Computed values

When a surface O atom (bonded to 4 La; 0.6 Å below the adsorbate-free surface's top heavy atom) beside intact adsorbed pyridine on bare (0001)-oriented slab of hexagonal La2O3 (adsorbed at a surface density of 0.83 × 10¹⁴ per cm²) is calculated with r2SCAN on r2SCAN+rVV10 geometries, the O Bader charge (ground state) is -1.36 e.